antipolar orthorhombic (Pbca) ZrO2 with Y on 12.5% of the cation sites and compensating vacancies on 3.12% of the O sites, with the dopants filling adjacent cation planes in turn, normal to the polar phase's a axis, stress-free, Zr28Y4O62 cell by r2SCAN -> shortest pseudocubic lattice parameter 5.106 angstrom, second-longest pseudocubic lattice parameter 5.142 angstrom, max(apc, bpc, cpc) 5.275 angstrom
Si(100)-(2×1), with one OH and one H on each dimer, and every OH on the same side of the row, Ru atom (in O3Ru; bonded to 3 O, and to Si of the surface) of reacted RuO4 (split into O2Ru (on Si) and 2 × O (on Si)), coverage 0.85 per nm² by HSE06 ΔSCF on r2SCAN+rVV10 geometries (remark: not checked against measurements; other products may be lower; less sure, as electrons probably drifted into a level that the hole pulls down; less sure for a transition metal in a compound) -> Ru 3d5/2 binding energy shift relative to Ru bonded to 4 O in gas-phase RuO4 -12.40 eV